Computed values

With RPBE//rev-vdW-DF2, we obtain for the elementary step *BN → *B + *N on the Ni/Si-terminated (111) surface of NiSi (remark: the barrier may be far too high, as the path may not begin at the reactant's lowest pose) an intrinsic activation energy of the surface step, from the adsorbed reactant of 1.52 eV. With optB88-vdW//rev-vdW-DF2, we obtain for *Mo(HF)(NH)F2 → *Mo(NH)F2 + *HF on β-Mo2N(001) (Mo/N-terminated) (remark: the same calculation in rev-vdW-DF2 missed its lab check) an intrinsic activation energy of the surface step, from the adsorbed reactant of 0.37 eV. Calculations on surface decomposition of Si3H8* to SiH3SiH2SiH2* + H* on the Si termination of CoSi2(111) with optB88-vdW//rev-vdW-DF2 (remark: the same calculation in rev-vdW-DF2 missed its lab check; an adsorbed state has a lower form, perhaps behind a barrier; the saddle is mainly another motion than the bond's breaking) yield an intrinsic activation energy of the surface step, from the adsorbed reactant of 0.37 eV. With r2SCAN+rVV10//rev-vdW-DF2, we obtain for the reaction Rh(Me-amd)(CO)2* → Rh(CO)2* + Me-amd* on Al/Rh-terminated RhAl(110) (Me-amd: N,N'-dimethylacetamidinate) (remark: the same calculation in rev-vdW-DF2 missed its lab check) an intrinsic activation energy of the surface step, from the adsorbed reactant of 0.09 eV and an ETS − E(gas-phase reactant) of -3.32 eV.